vdW-DF3-opt2 run on ordered Ba0.5Ca0.5AgZn in C2/m, monoclinic, substitutional magnesium on the calcium site (MgCa), 1/4 substitution finished: mean density of states in a window of roughly ±0.4 eV centred on E_F = 0.594 states/eV per atom
r2SCAN run on ZnCoHfSc(110) surface in P4mm, tetragonal, 4.5 Å slab finished: surface formation energy = 1.70 J m-2
WC run on IrIn2, (110) film, about 9 Å thick, with Sn for the outermost In finished: WF = 4.53 eV
AM05 run on MgSnIn4S8 in R3m finished: mean density of states in a window of roughly ±0.4 eV centred on E_F = 0.182 states/eV per atom